At the GGA-PBEsol level, Au5In (P2/m) shows a formation energy of -0.09 eV per atom.
According to r²SCAN, ScNaNb2O7 (C2) has a formation energy of -3.07 eV per atom.